Simulation summary

Formula & Symmetry & System & Functional & Remark & Result \\
\hline
Hf$_3$Se$_5$S & - & atomically thin sheet & DFT (PBEsol) & - & ionization potential (IP) 5.6 eV \\
monoclinic Fe$_3$NiSbAs$_7$ & Pm, no. 6 & - & AM05 & - & computed E$_g$ 0.0 eV \\
CdBiO2Cl & P21/m & - & HSE06@PBE & - & computed direct band gap 4.174 eV \\
hexagonal diamond (C) & - & (10-11)-oriented surface, H-terminated 8.7 Å slab & WC & doubtful: it includes the strain energy of another functional's geometry & excess energy per unit surface area vs. the bulk and free H$_2$ molecules -0.937 J m-2 \\
tetragonal SnGeS$_4$ & I4$_1$/a, no. 88 & atomically thin sheet, 3-layer slab & r²SCAN+D3(BJ) & - & conduction-band effective mass 0.25 m_0 \\
NaSi2 & P4132 & - & rSCAN & doubtful: it includes the strain energy of another functional's geometry & ΔH$_f$ 0.1 eV atom⁻¹ \\
In2O3 & Pbcn & (100) surface, 15.9 Å film & DFT (PBEsol) & - & specific surface energy 1.2 J m-2 \\
trigonal TaNbC(11-20) surface & P3m1, no. 156 & thickness t = 4.7 Å & DFT (PBEsol) & - & specific surface energy 3.5 J m-2 \\
SiGe5N8 & Pm & Sb substituting for Ge (site 2 of 5), 20% Sb & DFT (r2SCAN) & - & lattice constant a 7.907 Å; unit-cell parameter b 3.099 Å; c-axis lattice parameter 7.951 Å; ⟨d⟩ from the doped site to its 4 NNs 2.068 Å; atomic volume change ΔΩ/Ω$_0$ 3.485 % \\
VReS4 & - & sheet & DFT (PBEsol) & - & computed E$_g$ 1.3 eV \\
trigonal In$_2$SeS & P-3m1, no. 164 & - & PBE+D3(BJ) & - & K$_0$ 30 GPa \\
orthorhombic CaSn & Cmcm, no. 63 & - & DFT (LDA) & doubtful & Fermi-surface average of v$_F$ 3.941 10⁵ m/s \\
tetragonal CoAu & P4/mmm, no. 123 & - & WC & - & total magnetic moment per atom 0.9 μ_B/atom \\
mackinawite (FeS) & P4/nmm, no. 129 & - & r²SCAN+rVV10 & - & DOS near E$_F$ (about ±0.2 eV) 0.480 states/eV per atom; Fermi-surface average of v$_F$ 3.401 10⁵ m/s \\
trigonal MoSSe & P3m1, no. 156 & neutral missing selenium atom (v$_{Se}$) (site 4 of 4), 36-atom simulation cell, with respect to the elemental phases & PBE+D3(BJ) & - & formation energy E$_f$ 2.8 eV \\
cubic RuCoNiAl(110) surface & F-43m, no. 216 & thickness t = 6.1 Å & PET-OMat-S (machine-learned potential) & - & specific surface energy 2.1 J m-2 \\
Si(110) surface & - & H-terminated 3.9 Å slab & DFT (PBEsol) & doubtful: it includes the strain energy of another functional's geometry & excess energy per unit surface area vs. the bulk and free H$_2$ molecules 0.169 J m-2 \\
AuCuSn2 & P-3m1 & (10-10) surface, 7.3 Å film & RPBE & - & specific surface energy 0.7 J m-2 \\
cubic CsRbPtCl$_6$(110) surface & F-43m, no. 216 & thickness t = 7.4 Å & DFT (PBE) & - & specific surface energy 0.1 J m-2 \\
tetragonal RuCoPtNi & P4mm, no. 99 & copper substituting for cobalt (Cu$_{Co}$), x_Cu = 25% & revPBE & doubtful & DOS near E$_F$ (about ±0.4 eV) 1.317 states/eV per atom; total magnetic moment per cell 2.972 μ_B; largest local spin magnetic moment μ$_{spin}$ 1.241 μ_B \\
monoclinic SnGe$_2$O$_6$ & C2, no. 5 & - & DFT (PBEsol) & - & conduction-band effective mass 0.38 m_0 \\
monoclinic MgIn$_2$(010) surface & C2/m, no. 12 & thickness t = 6.5 Å & PET-OMat-S (machine-learned potential) & - & specific surface energy 0.5 J m-2 \\
monoclinic InAlO$_3$ & C2/m, no. 12 & - & DFT (r2SCAN) & doubtful: it includes the strain energy of another functional's geometry & ΔH$_f$ -2.6 eV atom⁻¹ \\
Sn5Ge11 & Pmm2 & Ga substituting for Sn (site 1 of 3), 1 in 10 & DFT (PBE) & doubtful: it includes the strain energy of another functional's geometry & substitution energy 0.0 eV \\